{"compound": "Ca2AsI", "space_group": "R-3m, no. 166", "method": "r²SCAN+rVV10", "LTC in the direction of easiest heat flow at 300 K from the phonon Boltzmann equation at the r2SCAN level [W/m-K]": 2.88, "κL enhancement of the isotopically pure crystal over natural abundance at 300 K in r2SCAN with van der Waals interactions [%]": 0.44}